First-principles data

## KO4Cl [I41/a]
PBEsol results
effective mass of electrons: 0.60 mₑ

## InAlAsP [Pmn21]
PBEsol results
lowest Γ-point phonon frequency excluding acoustic modes (imaginary reported as negative): 61.44 cm-1

## CsTlNb2O7 [P4/mmm]
MACE-MPA-0 (machine-learned potential) results
Voigt–Reuss–Hill shear modulus: 18.57 GPa
VRH Young's modulus: 49.80 GPa
single-crystal elastic constant C11: 169.3 GPa
single-crystal elastic constant C12: 3.47 GPa
single-crystal elastic constant C13: 41.10 GPa
single-crystal elastic constant C33: 43.11 GPa

## TeSe3 [P4/mmm], +1.6% uniaxial strain along [001], other dimensions held
r²SCAN results
near-Fermi-level density of states (DOS, window half-width ≈ 0.2 eV): 0.524 states/eV per atom
uniaxial normal stress (compression negative): 1.659 GPa

## CaCl2 (calcium chloride) [P42/mnm], at 1.5 GPa
r²SCAN results
harmonic average of the effective mass of holes over crystal directions: 2.014 mₑ

## AlB2N3 [Amm2]
rVV10 results
volume per atom: 10.6 Å³/atom

## Bi (bismuth) [P4/nmm], at 3 GPa
PBEsol results
near-Fermi-level density of states (DOS, window half-width ≈ 0.2 eV): 0.514 states/eV per atom
average Fermi velocity: 13.77 10⁵ m/s

## Fe2Co3Ni3 [P4mm], -3% biaxial strain in the (001) plane
EAM (force field) results
volume per atom: 10.9 Å³/atom